DFT results

At the DFT-r2SCAN level, cubic HfTa3CN3 (Pm-3m, cubic) shows a V/N of 11.0 A^3/atom. At the DFT-r2SCAN level, orthorhombic SnC5Si2 (Amm2, orthorhombic) shows a V/N of 12.9 A^3/atom.